DFT results

| Formula | Symmetry | Functional | Result |
|---|---|---|---|
| trigonal thallium indium ruthenium hydride TlInRuH6 | P312, trigonal | DFT (r2SCAN) | arithmetic mean of the Voigt and Reuss shear moduli 18.44 GPa; Young's modulus E in the Hill approximation 48.63 GPa; C11 103.2 GPa; C12 61.91 GPa; C13 16.79 GPa |
| cubic intermetallic NiIn4 | Pm-3m, cubic | PET-OMat-S (machine-learned potential) | arithmetic mean of the Voigt and Reuss shear moduli 16.39 GPa; Young's modulus E in the Hill approximation 44.24 GPa; C11 103.2 GPa; C12 21.89 GPa; C44 7.96 GPa; ν_VRH 0.349 |
| chalcopyrite magnesium germanium phosphide | - | PET-OMAD-S (machine-learned potential) | arithmetic mean of the Voigt and Reuss shear moduli 29.96 GPa; Young's modulus E in the Hill approximation 78.25 GPa; C11 101.4 GPa; C12 53.02 GPa; C13 54.43 GPa; C33 81.60 GPa |
| tetragonal Al5AsSb4 | I-4m2, tetragonal | PET-MAD-S 1.6 (machine-learned potential) | arithmetic mean of the Voigt and Reuss shear moduli 29.79 GPa; Young's modulus E in the Hill approximation 75.39 GPa; C11 97.38 GPa; C12 21.77 GPa; C13 40.58 GPa; C33 81.58 GPa |
| monoclinic beryllium cadmium selenide BeCd2Se3 | Cc, monoclinic | PET-OMat-S (machine-learned potential) | arithmetic mean of the Voigt and Reuss shear moduli 22.91 GPa; Young's modulus E in the Hill approximation 59.89 GPa; ν_VRH 0.307; polycrystalline longitudinal elastic wave velocity v_l 3.966 km/s; aggregate shear-wave velocity V_S 2.093 km/s; θ_D^el 238.5 K |
| tetragonal barium magnesium bismuth fluoride BaMgBiF | P4/nmm, tetragonal | DFT-PBEsol | arithmetic mean of the Voigt and Reuss shear moduli 23.52 GPa; Young's modulus E in the Hill approximation 58.84 GPa; C11 83.76 GPa; C12 18.26 GPa; C13 28.86 GPa |
| Zr3CuAu5Al3 | Imm2 | EAM (force field) | arithmetic mean of the Voigt and Reuss shear moduli 13.64 GPa; Young's modulus E in the Hill approximation 39.19 GPa; ν_VRH 0.437; polycrystalline longitudinal elastic wave velocity v_l 3.427 km/s; aggregate shear-wave velocity V_S 1.149 km/s; θ_D^el 146.4 K |
| Mg2AgInS4 | Cm | DFT (r2SCAN) | arithmetic mean of the Voigt and Reuss shear moduli 17.39 GPa; Young's modulus E in the Hill approximation 47.29 GPa; ν_VRH 0.359; polycrystalline longitudinal elastic wave velocity v_l 4.741 km/s; aggregate shear-wave velocity V_S 2.220 km/s |
| tetragonal SrFe2SiP | I4mm, tetragonal | MACE-MPA-0 (machine-learned potential) | arithmetic mean of the Voigt and Reuss shear moduli 58.48 GPa; Young's modulus E in the Hill approximation 143.6 GPa; C11 199.0 GPa; C12 47.93 GPa; C13 63.20 GPa; C33 91.82 GPa |
| monoclinic copper zirconium selenide Cu2ZrSe3 | C2/m, monoclinic | PET-OMat-S (machine-learned potential) | arithmetic mean of the Voigt and Reuss shear moduli 21.10 GPa; Young's modulus E in the Hill approximation 54.93 GPa; ν_VRH 0.302; polycrystalline longitudinal elastic wave velocity v_l 3.562 km/s; aggregate shear-wave velocity V_S 1.898 km/s; θ_D^el 227.0 K |
| Ga3Al3P2Sb4 | P3m1 | DFT-PBEsol | arithmetic mean of the Voigt and Reuss shear moduli 32.17 GPa; Young's modulus E in the Hill approximation 81.77 GPa; C11 104.3 GPa; C12 40.23 GPa; C13 29.29 GPa; C33 129.7 GPa |
| trigonal SnGe4Si7 | P3m1, trigonal | PET-OMat-S (machine-learned potential) | arithmetic mean of the Voigt and Reuss shear moduli 47.02 GPa; Young's modulus E in the Hill approximation 115.4 GPa; C11 138.2 GPa; C12 37.20 GPa; C13 33.33 GPa; C33 151.3 GPa |
| monoclinic Be2Si2BiSb3 | C2, monoclinic | DFT-PBEsol | arithmetic mean of the Voigt and Reuss shear moduli 38.88 GPa; Young's modulus E in the Hill approximation 95.76 GPa; ω_max(Γ) of the simulation cell 503.3 cm^-1; ΔE_mix vs. I-42d BeSiSb2 and I-42d BeSiBi2 1.134 meV atom⁻¹; ν_VRH 0.231; polycrystalline longitudinal elastic wave velocity v_l 4.523 km/s |
| monoclinic strontium indium gallium silicide Sr6In2GaSi3 | C2, monoclinic | MACE-MPA-0 (machine-learned potential) | arithmetic mean of the Voigt and Reuss shear moduli 21.84 GPa; Young's modulus E in the Hill approximation 54.14 GPa; ω_max(Γ) of the simulation cell 210.8 cm^-1; ΔE_mix vs. Amm2 Sr2InSi and Amm2 Sr2GaSi 2.455 meV atom⁻¹; ν_VRH 0.240; polycrystalline longitudinal elastic wave velocity v_l 3.978 km/s |
| orthorhombic intermetallic Ag3PtCu2Al2 | Fmmm, orthorhombic | PET-MAD-S 1.6 (machine-learned potential) | arithmetic mean of the Voigt and Reuss shear moduli 39.81 GPa; Young's modulus E in the Hill approximation 108.0 GPa; ω_max(Γ) of the simulation cell 277.5 cm^-1; ν_VRH 0.356; polycrystalline longitudinal elastic wave velocity v_l 4.249 km/s; aggregate shear-wave velocity V_S 2.010 km/s |
| orthorhombic intermetallic VPt5 | Cmmm, orthorhombic | PET-OMat-S (machine-learned potential) | arithmetic mean of the Voigt and Reuss shear moduli 78.69 GPa; Young's modulus E in the Hill approximation 212.2 GPa; ν_VRH 0.349; polycrystalline longitudinal elastic wave velocity v_l 4.253 km/s; aggregate shear-wave velocity V_S 2.050 km/s; θ_D^el 277.1 K |
| orthorhombic Li3HF2 | Immm, orthorhombic | SevenNet-0 (machine-learned potential) | arithmetic mean of the Voigt and Reuss shear moduli 33.24 GPa; Young's modulus E in the Hill approximation 76.07 GPa; ν_VRH 0.144; polycrystalline longitudinal elastic wave velocity v_l 6.335 km/s; aggregate shear-wave velocity V_S 4.084 km/s; θ_D^el 659.0 K |
| tetragonal intermetallic WRuIr2 | I-4m2, tetragonal | PET-OMat-S (machine-learned potential) | arithmetic mean of the Voigt and Reuss shear moduli 205.1 GPa; Young's modulus E in the Hill approximation 506.1 GPa; C11 504.1 GPa; C12 230.3 GPa; C13 214.4 GPa; C33 524.5 GPa |
| orthorhombic Mg3Hf3Cu3ZnIn2 | Imm2, orthorhombic | PET-MAD-S 1.6 (machine-learned potential) | arithmetic mean of the Voigt and Reuss shear moduli 40.08 GPa; Young's modulus E in the Hill approximation 104.9 GPa; ω_max(Γ) of the simulation cell 283.4 cm^-1; ΔE_mix vs. F-43m MgHfCuZn and F-43m MgHfCuIn -5.465 meV atom⁻¹; ν_VRH 0.308; polycrystalline longitudinal elastic wave velocity v_l 4.111 km/s |
| BaMgPd2Al2 | P-3m1 | PET-MAD-S 1.6 (machine-learned potential) | arithmetic mean of the Voigt and Reuss shear moduli 27.52 GPa; Young's modulus E in the Hill approximation 71.48 GPa; C11 119.5 GPa; C12 49.18 GPa; C13 31.29 GPa; C33 84.00 GPa |
| rhombohedral NaLi2AsBr6 | R-3, rhombohedral | PET-OMat-S (machine-learned potential) | arithmetic mean of the Voigt and Reuss shear moduli 7.25 GPa; Young's modulus E in the Hill approximation 18.40 GPa; C11 34.68 GPa; C12 11.10 GPa; C13 5.90 GPa; C33 15.43 GPa |
| tetragonal Pd2Ni2GeSi | P4mm, tetragonal | PET-OMat-S (machine-learned potential) | arithmetic mean of the Voigt and Reuss shear moduli 54.13 GPa; Young's modulus E in the Hill approximation 146.8 GPa; C11 206.4 GPa; C12 160.3 GPa; C13 127.7 GPa; C33 295.9 GPa |
| monoclinic GaBiTeSe | Cm, monoclinic | DFT-PBEsol | arithmetic mean of the Voigt and Reuss shear moduli 25.74 GPa; Young's modulus E in the Hill approximation 62.74 GPa; ω_max(Γ) of the simulation cell 130.3 cm^-1; ΔE_mix vs. R-3m GaBiTe2 and R-3m GaBiSe2 12.72 meV atom⁻¹; ν_VRH 0.219; polycrystalline longitudinal elastic wave velocity v_l 3.118 km/s |
| tetragonal zinc lanthanum silicide Zn2LaSi2 | P4/mmm, tetragonal | PET-OMAD-S (machine-learned potential) | arithmetic mean of the Voigt and Reuss shear moduli 38.05 GPa; Young's modulus E in the Hill approximation 99.01 GPa; C11 131.2 GPa; C12 63.66 GPa; C13 52.49 GPa; C33 146.8 GPa |
| rhombohedral potassium silver phosphide K3Ag3P2 | R-3m, rhombohedral | MACE-MPA-0 (machine-learned potential) | arithmetic mean of the Voigt and Reuss shear moduli 8.15 GPa; Young's modulus E in the Hill approximation 21.92 GPa; C11 38.82 GPa; C12 11.71 GPa; C13 16.47 GPa; C33 48.96 GPa |
| orthorhombic intermetallic NbVMo2 | Imm2, orthorhombic | PET-OMAD-S (machine-learned potential) | arithmetic mean of the Voigt and Reuss shear moduli 63.59 GPa; Young's modulus E in the Hill approximation 173.0 GPa; ν_VRH 0.360; polycrystalline longitudinal elastic wave velocity v_l 5.646 km/s; aggregate shear-wave velocity V_S 2.637 km/s; θ_D^el 356.5 K |
| L21 TiNi2In | - | PET-OMAD-S (machine-learned potential) | arithmetic mean of the Voigt and Reuss shear moduli 43.27 GPa; Young's modulus E in the Hill approximation 118.8 GPa; C11 185.2 GPa; C12 140.7 GPa; C44 67.35 GPa; ν_VRH 0.373 |
| trigonal Ca3SSe2 | P-3m1, trigonal | PET-OMat-S+D3(BJ) (machine-learned potential) | arithmetic mean of the Voigt and Reuss shear moduli 37.29 GPa; Young's modulus E in the Hill approximation 91.06 GPa; C11 101.1 GPa; C12 27.05 GPa; C13 35.11 GPa; C33 92.76 GPa |
| monoclinic scandium indium aluminum oxide ScIn2AlO6 | C2/m, monoclinic | MACE-MPA-0 (machine-learned potential) | arithmetic mean of the Voigt and Reuss shear moduli 80.33 GPa; Young's modulus E in the Hill approximation 206.8 GPa; ν_VRH 0.287; polycrystalline longitudinal elastic wave velocity v_l 6.831 km/s; aggregate shear-wave velocity V_S 3.730 km/s; θ_D^el 549.7 K |
| rhombohedral intermetallic PdAu2In4 | R-3m, rhombohedral | PET-OMat-S (machine-learned potential) | arithmetic mean of the Voigt and Reuss shear moduli 13.72 GPa; Young's modulus E in the Hill approximation 38.33 GPa; C11 73.27 GPa; C12 63.10 GPa; C13 44.06 GPa; C33 108.1 GPa |
| orthorhombic Zn3HgS3Te | Pmm2, orthorhombic | PET-MAD-S 1.6 (machine-learned potential) | arithmetic mean of the Voigt and Reuss shear moduli 24.33 GPa; Young's modulus E in the Hill approximation 64.66 GPa; ν_VRH 0.329; polycrystalline longitudinal elastic wave velocity v_l 4.136 km/s; aggregate shear-wave velocity V_S 2.090 km/s; θ_D^el 244.9 K |
| orthorhombic Ca2La2Ir3RuSn4 | Fmm2, orthorhombic | PET-MAD-S 1.6 (machine-learned potential) | arithmetic mean of the Voigt and Reuss shear moduli 32.32 GPa; Young's modulus E in the Hill approximation 82.55 GPa; ω_max(Γ) of the simulation cell 199.0 cm^-1; ΔE_mix vs. P4mm CaLaRu2Sn2 and P4mm CaLaIr2Sn2 -9.822 meV atom⁻¹; ν_VRH 0.277; polycrystalline longitudinal elastic wave velocity v_l 3.479 km/s |